Mg2CdSc6In3 [C2/m]; r²SCAN+D3(BJ)-ATM; formation enthalpy: -0.40 eV atom⁻¹
W₂Fe₃Si [P6₃/mmc]; HSEsol; electronic density of states near the Fermi level (within about 0.4 eV): 0.209 states/eV per atom; spin polarization ratio near the Fermi energy: 5.68 %; max. atomic spin moment ms: 2.792 μB
Zr₂NbIn [P4/mmm]; HSE; calculated band gap: 0.00 eV
YScIn₂N₄(100) surface [I4̄m2], 4.7 Å film; r²SCAN; average nearest-neighbour interatomic distance: 2.246 angstrom; slab thickness d between the centres of the outermost atoms: 2.658 angstrom; shortest interatomic distance d_min: 2.152 angstrom
infinite-layer LaNiO₂, chromium on the nickel site, 1 in 8; PBEsol+DMFT; largest long-lived d-shell local moment in the paramagnetic state: 3.618 μB; largest instantaneous d-shell magnetic moment: 3.727 μB
SrCaTe₄ [P4/nbm]; N12; volume per atom: 32.0 Å^3/atom
IrPTe [P21/c], (001) surface, 9.1 Å film; HSE; EA: 4.46 eV
TaNbCo₅Ni [P4/mmm], iron on the cobalt site (next to 8 Co and 4 Nb), 1 in 20; BEEF-vdW; electronic density of states near the Fermi level (within about 0.4 eV): 0.905 states/eV per atom; spin polarization ratio near the Fermi energy: -33.05 %; total magnetization of the cell: 10.25 μB; max. atomic spin moment ms: 1.818 μB
Mn₃Pt(111) surface [Pm3̄m], 6.2 Å film; HSE (remark: doubtful); workfunction: 4.42 eV
Y₂Sc₄Ge₃O₂ [I4/mmm], neutral interstitial hydrogen atom, 33-atom cell; HISS; electronic density of states near the Fermi level (within about 0.4 eV): 0.340 states/eV per atom
LiAlO2 [I41/amd], Zn substituting for Al, 1 in 10; GGA-PBEsol; total magnetization of the cell: 0.999 μB; max. atomic spin moment ms: 0.166 μB
TaNb₂, (001)-oriented film, about 10 Å thick, with Hf for the outermost Nb; SCAN+rVV10; calculated band gap: 0.00 eV
Sr₂HfZrO₆ [I4/m]; HSE06+BSE; binding energy Eb of the lowest-energy direct exciton: 0.555 eV; index of refraction n at a wavelength of 589 nm accounting for electron-hole attraction: 2.157
Y2Cu3AlGa [Cm]; DFT-LDA; formation enthalpy: -0.39 eV atom⁻¹
SrMn₂F₆ [C2/m]; CHGNet 0.3.0 (machine-learned potential) (remark: not the ground state); lowest ω_opt(Γ) (< 0 if imaginary): 36.50 cm-1
La2TaNbO8 [C2], N substituting for O (site 1 of 4), 1 in 16; SCAN (remark: doubtful: it includes the strain energy of another functional's geometry); energy of substitution: 5.27 eV